DFT results

crystal	case	functional	remark	result
isolated neutral O–Sn atom pair	lowest state found, impact parameter b = 0, vs. E_cm	scalar-relativistic Hartree-Fock	not checked against measurements	minimum approach distance at an energy of 1 eV 1.519 angstrom; minimum approach distance at an energy of 3 eV 1.459 angstrom; minimum approach distance at an energy of 10 eV 1.332 angstrom; minimum approach distance at an energy of 30 eV 1.162 angstrom; minimum approach distance at an energy of 100 eV 0.912 angstrom; minimum approach distance at an energy of 300 eV 0.681 angstrom
isolated neutral Sb–Ir atom pair	lowest state found, impact parameter b = 0, vs. E_cm	scalar-relativistic PBE0	not checked against measurements	minimum approach distance at an energy of 1000 eV 0.756 angstrom; minimum approach distance at an energy of 3000 eV 0.557 angstrom